{"compound": "low-density non-crystalline InGaZnO4 (mass density 5.53 g/cm³)", "system": "O atom (bonded to 2 In and 2 Ga; 3.88 Å from the defect) at an O vacancy holding two H (charge +2; as one H on metal and a hydroxyl; the missing O was bonded to 2 In, 1 Ga and 1 Zn; nearest metals Ga at 1.7 Å, Zn at 2.0 Å, In at 2.6 Å, In at 2.9 Å and Ga at 3.1 Å)", "method": "LAK on r²SCAN geometries", "remark": "such values missed their lab check; a learned potential made the glass", "NQCC C_Q for ¹⁷O [MHz]": -2.36}